* half-Heusler YPdSb (F-43m): r2SCAN+rVV10 E(PbFCl-type) − E(this structure) 101 meV atom⁻¹
* cubic ZrPdSn (#216): r2SCAN+rVV10 E(PbFCl-type) − E(this structure) 154 meV atom⁻¹
* half-Heusler ScPtSb: r²SCAN E(PbFCl-type) − E(this structure) 350 meV atom⁻¹
* cubic LiPtBi (#216), type: PbFCl: MS2 E(PbFCl-type) − E(this structure) -31 meV atom⁻¹